DFT results

formula, symmetry, functional, result
K2MgSiS4, I-42m, DFT (PBEsol), static dielectric constant 7.8
CaIn4BiSb, Cm, vdW-DF3-opt2, density of states within about 0.4 eV of the Fermi level 0.504 states/eV per atom; energy of mixing from CaIn4Bi2 and CaIn4Sb2 in the C2/m structure 2.578 meV/atom